Task: estimate the PBE result for ordered Al1.5Ga0.5O3 (R-3) (R-3 atomic arrangement with 29% mixed pairs) (remark: doubtful: it includes the strain energy of another functional's geometry).
Answer: energy difference ΔE with respect to the R3 ordered configuration 1.596 meV per atom